At the r²SCAN+D3(BJ) level, BiSb3S4Te2 (Cm) (remark: doubtful: the cell and its end members may not have kept one structure) shows an energy of mixing from Bi2S2Te and Sb2S2Te in the R3m structure of -11.79 meV/atom. According to PBEsol+D3, Bi3SbS4Te2 (Cm) (remark: doubtful: it includes the strain energy of another functional's geometry) has an energy of mixing from Bi2S2Te and Sb2S2Te in the R3m structure of -4.950 meV/atom. According to GAM, BiSbS2Te (Cm) (remark: doubtful: it includes the strain energy of another functional's geometry) has an energy of mixing from Bi2S2Te and Sb2S2Te in the R3m structure of -1.455 meV/atom.